Simulation summary

Crystal & Symmetry & Case & Theory & Remark & Result \\
\hline
reaction GeH₂(SiH₃)-SiH₃ + HF + HCl (aq, Ge-Si cleavage, SiGe cluster model) & - & 3 further explicit waters, etchant at 1 mol/L, its parts already together, direct path with no adduct & ωB97M-V/SMD//B3LYP-D4 & this method missed its lab check; ωB97M-V's barriers for Ge and SiGe are far above those from measured etch rates & ΔG‡ at 25 °C (maximum rise in G from the reactants or any prior minimum) 172.9 kJ mol⁻¹; log10 of the pseudo-first-order Eyring rate constant per bond in s⁻¹ at 25 °C and 1 mol/L preassociated etchant -17.5 \\
the aqueous cleavage of the Si-Sn bond of SiH3-SnH3 (a cluster model of SiGeSn) by HF2⁻ & - & 3 further explicit waters, etchant at 1 mol/L, associative path & LC-ωPBE-D3(BJ)/SMD//B3LYP-D4 & this method missed its lab check; no saddle was found, so a constrained structure stands in for it & G_rel(TS2) at 25 °C (Si–Sn bond rupture, isolated reactants = 0) 72.8 kJ mol⁻¹ \\
gallium(III) nitride & - & Sn in an interstitial position, in the lowest form on its migration path & HSE06 & a rival form or path lies close; not checked against measurements & minimum principal component of the elastic dipole tensor, charge state +2, Fermi level at the valence band maximum (positive for expansion) 29.9 eV; middle of the three eigenvalues of the elastic dipole P, charge state q = +2, Fermi level pinned at the VBM, P > 0 for expansion 31.3 eV; highest elastic dipole principal value for the defect with charge +2, Fermi level at the top of the valence band (expansion positive) 37.4 eV \\
elemental silicon & - & Be on a lattice site, charge -2, no free-carrier scattering, 1e20 defects/cm³ & PBEsol (partly with r2SCAN force constants) + T-matrix and Boltzmann transport & the same calculation in r2SCAN missed its lab check on dopants that give free carriers & lattice thermal conductivity κ_L at 300 K in the mass-only approximation for defect scattering 117 W/m-K; phonon thermal conductivity at 300 K with defect-induced force-constant changes but no mass difference 109 W/m-K \\
heterostructure of SiO₂ on 4H-SiC with (11̄00) substrate orientation & - & O atom (bonded to 2 Si at 1.64 to 1.65 Å with an angle of 127°; 5.4 Å into the amorphous SiO2 from the interface) in a stack & r2SCAN ΔSCF on HSE06 geometries & atoms' shifts narrowly missed their lab check; one small model of the interface & O 1s CLS vs. mean BE inside a-SiO₂ -0.07 eV \\
gaseous Zr(allyl)Cl2 & - & name: (allyl)dichlorozirconium & ωB97M-V//ωB97X-D3(BJ) & not checked against measurements & adiabatic ionization energy (AIE) 6.88 eV \\
a-InGaZnO₄ obtained at a quenching rate of 270 K ps⁻¹ & - & O atom (bonded to 3 In; to 3 In and 1 Ga without the defect; 2.08 Å from the defect) at an O vacancy (charge +2; the missing O was bonded to 3 In and 1 Ga; nearest metals In at 2.2 Å, In at 2.3 Å, Ga at 2.3 Å, In at 2.7 Å and In at 3.4 Å) & LAK on r2SCAN geometries & such values missed their lab check; a learned potential made the glass; the structure isn't a minimum in HSE06 & ¹⁷O QCC (C_Q) 5.70 MHz \\
reaction Ni(dmap)2* + H* → Ni(dmap)* + Hdmap* on Al/Ni-terminated NiAl(110) & - & Hdmap: 1-dimethylamino-2-propanol, dmap: 1-dimethylamino-2-propoxide & harmonic transition-state theory on RPBE//rev-vdW-DF2 & a lower path, on which other bonds change too, may exist; only an estimate, as no saddle converged & log10(k_f/s⁻¹) at 200 °C, per site at unit coverages 8.9; log10(k_f/s⁻¹) at 300 °C, per site at unit coverages 9.8; log10(k_f/s⁻¹) at 400 °C, per site at unit coverages 10.4; log10(k_rev/s⁻¹) at 300 °C, per site at unit coverages 1.5 \\
elementary step CHC* → C2* + H* on the Si-terminated (210) surface of HfSi (cell with b < c < a) & - & - & rev-vdW-DF2 & this method missed its lab check & activation barrier relative to the adsorbed reactant 1.01 eV \\
NaCl-type AlN with 16.7% Zn and 8.33% Ta substitution on the cation sublattice & - & stress-free, one quasi-random Al36Zn8Ta4N48 cell & r²SCAN & not checked against measurements & a-axis lattice constant 4.139 Å \\
gas-phase dissociative ionization e⁻ + Si(CH2tBu)F3 → SiF3⁺ + CH2tBu + 2 e⁻ & - & - & r2SCAN-D4//ωB97X-D3(BJ) & not checked against measurements & minimum energy thermochemically required for the reaction at 0 K 13.15 eV \\
amorphous indium gallium oxide with an atomic In:Ga ratio of 3:1 & - & O atom (bonded to 4 In at 2.15 to 2.24 Å), defect-free, quenched sample 4 & r²SCAN & such values missed their lab check; a learned potential made the glass & ¹⁷O QCC (C_Q) 1.86 MHz; η_Q 0.23 \\
gas-phase dissociative electron attachment e⁻ + La(vinyl)Cl2 → La(vinyl)Cl + Cl⁻ & - & - & r2SCAN-D4//ωB97X-D3(BJ) & not checked against measurements & minimum energy thermochemically required for the reaction at 0 K 1.75 eV \\
gaseous IrH2Cl & - & name: chlorodihydridoiridium & ωB97M-V without VV10//ωB97X-D3(BJ) & - & total dipole moment 2.76 D \\
a-TiO₂ (4.1 OH/nm²) & - & tricarbonyl(cycloheptatriene)molybdenum adsorbed, 1.46 nm² cell & rev-vdW-DF2//r2SCAN+rVV10 & not checked against measurements; one patch of a glass that a learned potential made & energy change on adsorption of the intact molecule (negative if bound) -0.88 eV \\
monoclinic HfO2 & P21/c & interstitial Ag, net spin 1 μB at charge 0 and 0 μB at charge -1 & r²SCAN & one charge is never the lowest (negative U); the host also self-traps holes; such values missed their lab check & emission linewidth at 0 K for hole capture by the -1 charge state 0.47 eV \\
Rh self-diffusion along the coincidence interface of Rh(111) with Ti(0001) & - & matched at 16:13 surface cells, rotated by 13.9°, Ti strained by 1.6% and 1.6% & r²SCAN & this method missed its lab check; an idealized interface; metastable, as the host can rebuild around the defect; the defect probably lies lower away from the interface; a lower path may exist & activation energy in the easiest direction minus the bulk value -0.62 eV \\
gaseous W(OMe) & - & name: methoxotungsten & ωB97X-D3(BJ) & a ground state's spin is unsure & charge on the W atom from Hirshfeld population analysis (HPA) 0.09 e; methoxo ligand charge (Hirshfeld) -0.09 e; Hirshfeld spin density on W 2.93; Hirshfeld spin population on the methoxo ligand 0.07 \\
In-Ga-Zn oxide (amorphous, 5:1:6 metal atomic ratio) & - & In atom (with a share of the trapped electrons; neighbours O at 2.11, 2.13, 2.16 and 2.65 Å; nearest metal In at 2.78 Å; 4.52 Å from the defect) at interstitial H (charge -1; as a hydroxyl; nearest metals Zn at 2.4 Å, In at 2.6 Å, In at 2.8 Å, In at 2.9 Å and In at 3.1 Å) & r²SCAN & a learned potential made the glass; metals trap two of the electrons, and in HSE06 such forms are almost never as stable as charge +1; includes a lasting rearrangement of the glass & change in s-orbital occupation in the atomic sphere relative to the same atom in the defect-free structure 0.07 \\
amorphous indium zinc oxide with an atomic In:Zn ratio of 2:1 & - & Zn atom (bonded to 4 O at 1.96 to 2.10 Å), defect-free, quenched sample 2 & HSE06 on r2SCAN geometries & such values missed their lab check; a learned potential made the glass & ⁶⁷Zn quadrupole coupling constant (C_Q) 29.0 MHz \\
Si-H bond cleavage in Si(OSiH₃)₃-H (cluster model of Si native oxide) by aqueous OH⁻ & - & 3 further explicit waters, etchant at 1 mol/L, associative path & r2SCAN-D4/SMD//B3LYP-D4 & this method missed its lab check & ΔG of the reactant complex vs. separated reactants (25 °C) 36.0 kJ mol⁻¹; relative Gibbs energy of TS1 (Si-O bond forming and H transfer, 25 °C, separated reactants taken as zero) 34.5 kJ mol⁻¹; free energy of intermediate 1 (adduct) at 25 °C with respect to the separated reactants 1.8 kJ mol⁻¹; G_rel(TS2) at 25 °C (Si–H bond rupture, isolated reactants = 0) 40.3 kJ mol⁻¹; free energy of intermediate 2, with the bond cleaved and a new group on the centre, relative to the isolated reactants at 25 °C 13.6 kJ mol⁻¹; ΔG(TS3, 2 H transfers) vs. separated reactants at 25 °C 10.1 kJ mol⁻¹ \\
silicon nitride Si-N hydrolysis (aqueous, H₂PO₄⁻-assisted, cluster model Si(NH₂)₂(OH)-NHSiH₃) & - & 3 further explicit waters, etchant at 1 mol/L, associative path & PBE0-D3(BJ)/SMD//B3LYP-D4 & this method missed its lab check & Gibbs free energy of the third intermediate (adduct) relative to the separated reactants at 25 °C -16.1 kJ mol⁻¹; ΔG(INT4) vs. separated reactants (adduct, 25 °C) -36.7 kJ mol⁻¹; G(TS5, Si–O cleavage) − G(separated reactants) at 25 °C 7.5 kJ mol⁻¹; ΔG of the fifth intermediate (adduct) vs. separated reactants at 25 °C -35.8 kJ mol⁻¹; Gibbs energy of the sixth transition state relative to the separated reactants (H transfer, 25 °C) -13.2 kJ/mol; G(Int6, adduct) − G(separated reactants) at 25 °C -11.5 kJ mol⁻¹ \\
substitutional Mg at the Ti site 1.3 Å below the Al-terminated Al₃Ti(110) surface & - & - & rev-vdW-DF2 & - & height of Mg relative to the top atomic plane of the clean surface -0.84 Å; Mg offset from the lattice site 0.41 Å; shortest d(Mg–Al) 2.76 Å; Bader charge of the magnesium atom 1.42 e; maximum host-atom displacement 0.24 Å \\
cubic elemental silver & No. 225 & Ga solute–vacancy exchange jump into a neighboring Ag site, 2.9 Å jump with fractional vector 0, 0.5, 0.5 & r²SCAN & not checked against measurements & energy barrier E_b 0.29 eV \\
AlI₂ + I⁺ + 2e⁻ channel in the electron ionization of gas-phase AlI₃ & - & - & ωB97M-V//ωB97X-D3(BJ) & not checked against measurements & minimum energy thermochemically required for the reaction at 0 K 13.63 eV \\
cubic niobium mononitride & No. 225 & in tension along [110], other stresses relaxed & r²SCAN & in r2SCAN the structure is unstable, or nearly so, even before it's strained & ε_trans (⊥ load, ⊥ [001]) at ε_axial = +1% -0.7 %; ε_trans (⊥ load, ⊥ [001]) at ε_axial = +2.5% -1.6 %; ε_trans (⊥ load, ⊥ [001]) at ε_axial = +5% -3.1 %; ε_trans (⊥ load, ⊥ [001]) at ε_axial = +6.2% -3.8 %; ε_trans (⊥ load, ⊥ [001]) at ε_axial = +6.6% -4.1 %; ε_trans (⊥ load, ⊥ [001]) at ε_axial = +6.9% -4.3 % \\
alpha-AlF3 & R-3c & interstitial C & HSE06 & a lower state may be missing; the guest may have taken a host atom's site; a further charge may be stable; this method missed its lab check & upper limit of the stable charge-state range 4 e \\
reaction Ti(C6H6)2(g) + 1/2 [Al(N(CH3)2)3]2(g) + 33/2 H2(g) → TiAl(s) + 3 CH3NCH2(g) + 12 CH4(g) & - & - & rev-vdW-DF2 & this method missed its lab check, putting depositions too far uphill & electronic energy change of the reaction, ΔE -8.14 eV; ΔG_rxn (200 °C, each gas at 1 bar) -5.64 eV; ΔG_rxn (300 °C, each gas at 1 bar) -5.58 eV; ΔG_rxn (400 °C, each gas at 1 bar) -5.46 eV \\
Mo vacancy in freestanding monolayer 2H-MoS₂ & - & - & r2SCAN+rVV10 with spin–orbit coupling & such values missed their lab check & (+/0) charge transition level above the VBM -0.08 eV; (+/0) charge transition level below the CBM 1.81 eV; (+1/0) charge transition level relative to the vacuum level -6.21 eV; (0/-) charge transition level above the VBM 0.95 eV; (0/-) charge transition level below the CBM 0.78 eV; (0/-1) charge transition level relative to the vacuum level -5.17 eV \\
decomposition of surface-bound HCO to surface-bound CH and oxygen adatom on Rh(211) & - & - & optB88-vdW//rev-vdW-DF2 & the same calculation in rev-vdW-DF2 missed its lab check & activation barrier relative to the adsorbed reactant 0.68 eV \\
AlMe2(OiPr) adsorbed on bare Ru(0001) & - & coverage 0.99 per nm², intact & r2SCAN+rVV10 & at best metastable, as a reacted form is lower in r2SCAN+rVV10 & shortest bond from adsorbate Al to surface Ru 2.53 Å; shortest bond from adsorbate C to surface Ru 2.53 Å; shortest bond from adsorbate O to surface Ru 2.19 Å; largest change in aluminum-oxygen bond length on adsorption 0.067 Å; largest change in aluminum-carbon bond length on adsorption 0.059 Å; largest change in carbon-hydrogen bond length on adsorption 0.019 Å \\
MgF₂(110) & - & reaction Mg* + F* + SiBr4(g) → MgBr* + SiFBr3(g) at a top Mg atom (originally bonded to 5 F), 1.58 nm² cell & r2SCAN+rVV10 & not checked against measurements; a state may be metastable & ΔE_rxn for the ligand-uptake step 0.42 eV \\